First-principles data

PET-OMat-S (machine-learned potential) predicts that Ge3SnSi2N8 (Pm, no. 6) has a bulk modulus K of 165 GPa.

MACE-MPA-0 (machine-learned potential) predicts that the (010) facet of GeSi5 (Imm2, no. 44) (11.6-Å-thick slab passivated with hydrogen) has a surface energy referenced to the bulk and molecular H2 of 0.026 J/m2.

r²SCAN gives GaScGeSiO7 (P1, no. 1) a unit cell dimension a of 4.804 Å, a unit-cell parameter b of 5.181 Å and a lattice constant c of 5.306 Å.

r²SCAN gives Cs2ClI (P4/mmm, no. 123) a V/N of 52 A^3/atom.

PBE+D3(BJ) gives a 2D slab of Zr3Hf2S10 (C2/m, no. 12) (1 ML) an electron affinity of 5.3 eV.

PET-OMAD-S (machine-learned potential) predicts that Sn2CuAuPd (P3m1, no. 156) has a formation energy of -0.2 eV/atom.

PBE0@PBE predicts that the (11-20) facet of ZnMgSSe (P3m1, no. 156) (t_film = 6.0 Å) has a valence band maximum below the vacuum level of 7.2 eV.

GGA-PBEsol predicts that Mg_In in Ga3InAs4 (P-43m, no. 215) (1 out of 4) (remark: doubtful) has a substitutional energy of 0.0 eV.

revPBE predicts that the (11-20) surface of MgCu3 (R-3m) (6.8 Å film) (remark: doubtful: it includes the strain energy of another functional's geometry) has a surface energy γ of 1.1 J/m2.

GGA-PBE predicts that Al2Mg5 (C2/m, no. 12) has a theoretical density of 1.938 g/cc, a mean nearest-neighbour distance of 2.884 Å, a unit cell dimension a of 15.47 Å, a unit-cell parameter b of 6.075 Å, a lattice constant c of 7.197 Å and a conventional unit-cell parameter β of 117.3 deg.

GGA-PBEsol predicts that LaSiGeNbO8 (I-4m2, no. 119) has a formation energy of -2.6 eV/atom.

LDA predicts that a (111) surface slab of elemental rhodium (approximately 11 Å thick, with Pd on the outermost Rh sites) has a calculated band gap of 0.0 eV.